[r2SCAN] TmZrGa₄ (C2/m): shear modulus = 66 GPa, Young's modulus = 164 GPa
[r2SCAN] CaTa₂O₆ (Pmc2₁): shear modulus = 81 GPa, Young's modulus = 202 GPa